{"formula": "orthorhombic KCuZrS3", "sg": "Cmcm", "case": "-1% (100) biaxial strain", "xc": "DFT-LDA", "remark": "doubtful", "me* [m₀]": 0.56}
{"formula": "ZnSnO2", "sg": "P4mm", "xc": "r²SCAN+D3(BJ)", "me* [m₀]": 0.51}
{"formula": "orthorhombic zirconium germanate", "sg": "Pmn2_1", "xc": "DFT (PBE)", "me* [m₀]": 0.38}
{"formula": "Pb9TiO11", "sg": "P4", "case": "-0.75% biaxial strain in the (001) plane", "xc": "PBE+D3(BJ)", "me* [m₀]": 0.48}
{"formula": "SrAl2HfO6", "sg": "R32", "case": "at 4 GPa", "xc": "rVV10", "me* [m₀]": 0.67}
{"formula": "MgInAlO4", "sg": "R3m", "xc": "DFT (PBE)", "me* [m₀]": 0.30}
{"formula": "rhombohedral ScCu3Se3", "sg": "R-3", "case": "at p = 5 GPa", "xc": "DFT (PBEsol)", "me* [m₀]": 0.82}
{"formula": "orthorhombic LiInSeTe", "sg": "I2_12_12_1", "xc": "DFT (PBE)", "me* [m₀]": 0.21}
{"formula": "rhombohedral CuCNSe", "sg": "R3m", "case": "lattice fixed to that of CuCNS", "xc": "DFT (PBEsol)", "me* [m₀]": 1.06}
{"formula": "CdZnSi2S6", "sg": "R3", "xc": "GLLB-SC", "me* [m₀]": 0.64}
{"formula": "GeSiO4", "sg": "C2", "case": "+0.8% biaxial strain in the (001) plane", "xc": "DFT-LDA", "me* [m₀]": 0.55}
{"formula": "GeSi15", "sg": "Amm2", "case": "+1.5% biaxial strain in the (010) plane", "xc": "optB88-vdW", "remark": "doubtful", "me* [m₀]": 0.50}
{"formula": "rhombohedral Ge5Si9", "sg": "R3m", "xc": "RPBE", "me* [m₀]": 0.28}
{"formula": "hexagonal WSeTe", "sg": "P-6m2", "case": "+2% (0001) biaxial strain", "xc": "PBE+D3(BJ)", "remark": "doubtful", "me* [m₀]": 0.44}
{"formula": "trigonal InSbNP", "sg": "P3m1", "xc": "PBE+D3(BJ)", "remark": "doubtful: the gap is so narrow that the bands may be inverted", "me* [m₀]": 0.07}
{"formula": "monoclinic MgCd4Zn3O8", "sg": "Pm", "xc": "revTPSS", "remark": "doubtful: the gap is so narrow that the bands may be inverted", "me* [m₀]": 0.07}
{"formula": "K4AgAuSbAs", "sg": "Cm", "xc": "PBEsol+D3", "me* [m₀]": 0.31}
{"formula": "monoclinic SnGe2SiO8", "sg": "Pm", "xc": "rSCAN", "me* [m₀]": 0.28}
{"formula": "h-boron nitride", "case": "at p = 4.5 GPa", "xc": "DFT (PBE)", "me* [m₀]": 0.41}
{"formula": "orthorhombic AlB5N6", "sg": "Amm2", "xc": "GFN1-xTB (tight binding)", "remark": "doubtful: it relaxed to a cell whose proportions differ from the given one's by over 8%", "me* [m₀]": 1.12}
{"formula": "orthorhombic SnGeSi2O8", "sg": "Imm2", "case": "+1.5% [010] uniaxial strain, lateral dimensions fixed", "xc": "optB88-vdW", "me* [m₀]": 0.27}
{"formula": "CuAgAl2Se4", "sg": "I-4", "case": "+2% biaxial strain in the (001) plane", "xc": "DFT (PBEsol)", "me* [m₀]": 0.11}
{"formula": "Ba2SrTi3O9", "sg": "Pmm2", "xc": "DFT (PBEsol)", "remark": "doubtful: the cell's symmetry or starting geometry may have kept it from a lower structure", "me* [m₀]": 0.61}
{"formula": "BiSbSeTe2", "case": "freestanding sheet, in-plane uniaxial ε = +0.8%, ⊥ shortest lattice translation", "xc": "RPBE+D3", "me* [m₀]": 0.10}
{"formula": "monoclinic KNaPt4Se3S3", "sg": "Cm", "case": "+1.6% (001) biaxial strain", "xc": "DFT (PBE)", "me* [m₀]": 0.40}
{"formula": "cubic Na3ZnYSe4", "sg": "P-43m", "xc": "r2SCAN meta-GGA", "me* [m₀]": 0.71}
{"formula": "hexagonal BaLa3Sb3S", "sg": "P-6m2", "xc": "DFT (PBE)", "remark": "doubtful", "me* [m₀]": 4.29}
{"formula": "monoclinic hafnia", "sg": "P2_1/c", "case": "-1.2% (001) biaxial strain", "xc": "r2SCAN meta-GGA", "me* [m₀]": 1.35}
{"formula": "rhombohedral CdPO3", "sg": "R3", "case": "uniaxial strain ε = -1.2% along [0001]", "xc": "DFT-LDA", "remark": "doubtful", "me* [m₀]": 1.58}
{"formula": "monoclinic Li2TaNbO6", "sg": "C2", "xc": "DFT-LDA", "me* [m₀]": 1.67}
{"formula": "monoclinic TaNbO5", "sg": "P2_1/m", "xc": "DFT (PBEsol)", "me* [m₀]": 0.56}
{"formula": "triclinic Ga2ScAlO6", "sg": "P1", "xc": "DFT-LDA", "me* [m₀]": 0.35}